{"compound": "a free-standing (111) film of 3 cation layers cut from monoclinic (P21/c) HfO2", "system": "in-plane lattice relaxed, with areas as cut, bare", "method": "r2SCAN+rVV10", "remark": "not checked against measurements", "lower principal in-plane strain from the bulk's lattice (positive if tensile) [%]": -3.86, "higher principal in-plane strain from the bulk's lattice (positive if tensile) [%]": -0.25, "energy gained by relaxing the in-plane lattice [meV per cation]": 54.5}
{"compound": "silicon (100) surface, 2×1 dimer reconstruction, with one hydrogen atom on each dimer atom", "system": "reaction Si-H* + MoOF4 → Si-(MoOF4·H)*, surface cell area 1.18 nm²", "method": "HSE06-D3(BJ)//r2SCAN+rVV10", "remark": "not checked against measurements", "adsorbed-product state energy with respect to the isolated reactants [eV]": -0.02}
{"compound": "Cu", "space_group": "Fm-3m", "system": "brittle cleavage along a (111) sheet of Ga solutes occupying Cu lattice sites, 1 Ga per 4 primitive in-plane unit cells (planar density 4.52 × 10¹⁴ cm⁻²), electrically neutral cell, fracture plane between layers initially 2.06 Å apart", "method": "r²SCAN", "remark": "not checked against measurements", "ideal work of separation to form two relaxed surfaces [J/m^2]": 2.74}
{"compound": "pair of neutral In and Te atoms in vacuum", "system": "lowest electronic state found, unrestricted calculation", "method": "scalar-relativistic LDA", "remark": "unlike r2SCAN's", "net number of unpaired electrons at 0.8 Å": 1}
{"compound": "CH2NH2 adsorbed on the Al/Ni termination of NiAl(110)", "method": "optB88-vdW//rev-vdW-DF2", "remark": "the same calculation in rev-vdW-DF2 missed its lab check", "formation energy E_f with respect to gaseous CH4, NH3 and H2 [eV]": 0.88}
{"compound": "single Mn atom on suspended single-layer 1T-SnS2 with one V_S in the top face", "system": "binding site reached from above the sheet", "method": "r2SCAN+rVV10", "net Bader charge of Mn [e]": 1.04, "Hirshfeld magnetic moment of Mn [μB]": 4.43, "net spin moment [μB]": 5, "nearest-neighbor Mn–S distance [Å]": 2.27, "nearest-neighbor Mn–Sn distance [Å]": 2.67}
{"compound": "step in which adsorbed HCOOH and adsorbed F react to give adsorbed HCOO and adsorbed HF on Mo(321)", "method": "RPBE//rev-vdW-DF2", "remark": "not checked against measurements", "ΔrE for separately adsorbed species [eV]": 0.61}
{"compound": "amorphous 1:2:1 indium-gallium-zinc oxide", "system": "O atom (bonded to 1 In, 2 Ga and 1 Zn; 2.84 Å from the defect) at interstitial H (charge -1; as H on metal; nearest metals Zn at 1.7 Å, In at 2.0 Å, In at 2.6 Å, Zn at 3.0 Å and Ga at 3.1 Å)", "method": "HSE06 on r2SCAN geometries", "remark": "such values missed their lab check; a learned potential made the glass; usually not the lowest form at this charge", "¹⁷O quadrupolar coupling constant C_Q [MHz]": 3.80}
{"compound": "hexagonal La2O3 with a bare (0001) surface", "system": "surface O atom (bonded to 4 La; 1.1 Å below the adsorbate-free surface's top heavy atom) beside reacted acetic acid (split into C2H3O2 (on La) and H (on O)), at a coverage of 0.83/nm²", "method": "HSE06 ΔSCF on r2SCAN+rVV10 geometries", "remark": "its lab check passed, but had no case like this; other products may be lower; a little less sure, as it converged slowly", "O 1s binding energy (referenced to the vacuum level of the adsorbate-free surface, calibrated to one measured line) [eV]": 532.89}
{"compound": "amorphous 1:4:1 indium-gallium-zinc oxide", "system": "O atom (bonded to 1 In, 1 Ga and 2 Zn; 3.82 Å from the defect) at an O vacancy holding one H (charge +1; as H on metal; the missing O was bonded to 3 Ga; nearest metals Ga at 1.8 Å, Ga at 2.3 Å, Ga at 2.8 Å, Ga at 3.0 Å and Ga at 3.1 Å)", "method": "r²SCAN", "remark": "such values missed their lab check; a learned potential made the glass", "¹⁷O quadrupolar coupling constant C_Q [MHz]": -2.85, "electric field gradient asymmetry parameter": 0.39}
{"compound": "InGaZnO4 (amorphous)", "system": "12 O atoms (those within 4 Å of the defect) at an O vacancy (charge +2; the missing O was bonded to 2 In, 1 Ga and 1 Zn; nearest metals Ga at 2.2 Å, Zn at 2.4 Å, In at 2.4 Å, In at 3.0 Å and Zn at 3.4 Å)", "method": "r²SCAN", "remark": "not checked against measurements; a learned potential made the glass; without the cell's charged background, about 0.2 eV higher per unit of positive charge", "mean O 1s ΔBE (initial state, same atoms, defective minus defect-free) [eV]": 0.16}
{"compound": "amorphous 4:2:3 indium-gallium-zinc oxide", "system": "Ga atom (with a share of the trapped electrons; neighbours O at 1.85, 1.96 and 1.98 Å; nearest metal Zn at 2.46 Å; 2.91 Å from the defect) at an O vacancy holding one H (charge -1; as H on metal; the missing O was bonded to 2 In and 1 Ga; nearest metals In at 1.9 Å, In at 2.1 Å, Ga at 2.9 Å, In at 3.1 Å and Ga at 3.2 Å)", "method": "LAK on r2SCAN geometries", "remark": "such values missed their lab check; a learned potential made the glass; it may ionize in a larger cell; metals trap two of the electrons, and in HSE06 such forms are almost never as stable as charge +1; includes a lasting rearrangement of the glass", "quadrupole interaction constant C_Q of the ⁷¹Ga nucleus [MHz]": 29.1, "electric field gradient asymmetry parameter": 0.64}
{"compound": "clean Ru(0001) surface", "system": "band of the Ru-O stretch of O bonded to Mo and Ru (mixed with the skeletal bend at Mo bonded to Cl, two O and three Ru; Mo-Cl stretch of Cl bonded to Mo; the higher in wavenumber of 2 such; one mode per cell) at the reacting site after the step MoO2Cl2 → MoO2Cl* + Cl*, 1.0 nm² surface cell", "method": "rev-vdW-DF2", "remark": "not checked against measurements; the product may have lower forms", "absolute IR intensity A per cell (E-field perpendicular to the surface) [km/mol]": 22}
{"compound": "alpha-AlF3", "space_group": "R-3c", "system": "Si in an interstitial position, under the most favourable growth conditions for the dopant, Δμ_Si = 0 eV relative to the elemental phase", "method": "r2SCAN with HSE06 band edges", "remark": "a lower state may be missing; an unsure finite-size correction; not checked against measurements", "defect formation energy ΔHD,q (q = +3, EF = EV) [eV]": -8.55, "defect formation energy ΔHD,q (q = +2, EF = EV) [eV]": -5.61, "ΔHf (EF = E_VBM + Eg/2) [eV]": 4.90}
{"compound": "amorphous 2:3:1 indium-gallium-zinc oxide", "system": "Ga atom (bonded to 4 O; to 5 O without the defect; 3.57 Å from the defect) at interstitial H (charge -1; as H on metal; nearest metals Ga at 1.5 Å, Ga at 1.9 Å, Ga at 3.1 Å, Ga at 3.6 Å and In at 3.8 Å)", "method": "LAK on r2SCAN geometries", "remark": "such values missed their lab check; a learned potential made the glass; usually not the lowest form at this charge; includes a lasting rearrangement of the glass", "quadrupole interaction constant C_Q of the ⁷¹Ga nucleus [MHz]": -26.1}
{"compound": "step in which adsorbed CH2 and adsorbed O react to give adsorbed CH and adsorbed OH on Ni(111)", "method": "optB88-vdW//rev-vdW-DF2", "remark": "the same calculation in rev-vdW-DF2 missed its lab check", "Ea relative to separately adsorbed reactants [eV]": 1.22}